Within r2SCAN+rVV10, ordered Mg₀.₇₅Cd₀.₂₅S (P4̄3m, no. 215) is found to have a ρ of 2.82 g cm⁻³, an E_hull (compound itself excluded from the hull) of 44 meV/atom and an E_coh per atom of 3.81 eV/atom.
Within PBEsol+DMFT at 600 K with a fixed double counting, paramagnetic, WMnSi (Cmcm) (double counting: fixed, kelvin: 600) is found to have a DMFT gap in the paramagnetic phase of 0.0 eV, an effective mass enhancement from dynamical mean-field theory of 1.8, a Sommerfeld parameter γ per f.u. in dynamical mean-field theory (DMFT) of 14.8 mJ/(mol K²), a largest long-time local moment (z component, paramagnetic DMFT) of 0.9 μ_B and a largest equal-time local moment ⟨m_z²⟩^(1/2) from dynamical mean-field theory (DMFT) of 2.09 μ_B.
CdSiP2 (I-42d) was studied in HSE06, on r2SCAN's cells, where its HSE06 hydrostatic gap deformation potential ∂Eg/∂ln V equals 2.40 eV and its rate of change of the HSE06 band gap with pressure equals -28.9 meV per GPa.
Within r2SCAN, InIrEu₂ (Fm3̄m, no. 225) is found to have a ρ of 10.24 g cm⁻³, an E_hull (compound itself excluded from the hull) of 227 meV/atom, an E_coh per atom of 3.80 eV/atom and a DOS at EF of 1.10 per eV per atom.
Within HSE06, TaBiRb₂O₆ (Fm3̄m, no. 225) is found to have a magnetic moment per atom of 0.00 μB per atom.
In₂Au (P2₁/c, no. 14) was studied in PBE, where its magnetic moment per atom equals 0.00 μB per atom.
Within PBE, CoRb₂O₃ (Cmcm, no. 63) is found to have an average volume per atom of 20.6 Å3/atom.
FeNa₂Cl₄ (Pbam, no. 55) was studied in r2SCAN+U, where its maximum altermagnetic splitting ΔE_max equals 0.06 eV, its average altermagnetic spin splitting equals 0.006 eV and its altermagnetic (AM) stabilisation energy ΔE = min(E_non-AM) − min(EAM) equals 0.2 meV per magnetic atom.
Within G₀W₀@r2SCAN (with r2SCAN's spin-orbit coupling added), BaAl2O4 (P6322) is found to have a computed offset of the smallest direct gap above the band gap in G0W0 with SOC of 0.15 eV.
Fe₂CuGe₂N₅ (C2, no. 5) was studied in r2SCAN, where its magnetic moment per atom equals 0.00 μB per atom.
BiNaO₂ (Cc, no. 9) was studied in HSE06+D3, where its magnetic moment per atom equals 0.00 μB per atom.
Within r2SCAN, Mn₃K₂O₄ (Fddd, no. 70) is found to have a computed Eg (direct) of 1.28 eV.
Ni₄LuAs₂ (P4₂/mnm, no. 136) was studied in r2SCAN, where its magnetic moment per atom equals 0.00 μB per atom.
Within PBEsol, FeCoBi₂O₆ (P4mm, no. 99) is found to have a ρ of 8.21 g cm⁻³.
NiTbGe₃ (Cmmm, no. 65) was studied in r2SCAN, where its compression modulus equals 108 GPa.
Within r2SCAN+U, Fe₄Na₃O₈ (C2/m, no. 12) (remark: the magnetic order is undecided) is found to have a largest atomic magnetic moment of 4.00 μ_B, a volume magnetization μ0M of 0.76 T and an energy change from FM to the most stable non-FM ordering of -23 meV per magnetic atom.